Computed values

barium cobalt oxide BaCo₂O₄ [Pmmn] by r²SCAN+U → me*[001] 0.84 m_e, electron effective mass along the b axis 0.99 m_e, me* along a 1.7 m_e
copper manganese oxide Cu₂Mn₃O₈ [C2/m] by r²SCAN+U → electron effective mass at 40° from c* 2.4 m_e, electron effective mass along the b axis 3.4 m_e, electron effective mass at 40° from the a axis 39 m_e
HfLiO₅P [C2/c] by DFT (r2SCAN) → electron effective mass along the b axis 1.1 m_e, electron effective mass at 19° from the a axis 1.5 m_e, electron effective mass at 19° from c* 3.6 m_e
CsF₅Si [Imm2] by DFT (r2SCAN) → me* along a 0.59 m_e, me*[001] 0.59 m_e, electron effective mass along the b axis 0.65 m_e
rubidium copper tantalum selenide RbCu₂TaSe₄ [Ama2] by r²SCAN+rVV10 → me* along a 1.1 m_e, me*[001] 1.8 m_e, electron effective mass along the b axis 9.1 m_e
C₁₅H₁₃Cl₂NO₂ [P1̄] by r²SCAN+rVV10 → electron mass 10° off the [11̄1̄] direction 2.3 m_e, me* (27° from a*) 3.0 m_e, electron effective mass at 19° from the b axis 3.9 m_e
CuO₁₀Si₄Zn [P4/ncc] by DFT (r2SCAN) → ab-plane effective electron mass 21 m_e
SrCl₂·6H₂O [P321] by r²SCAN+rVV10 → ab-plane effective electron mass 0.47 m_e, me*[001] 0.47 m_e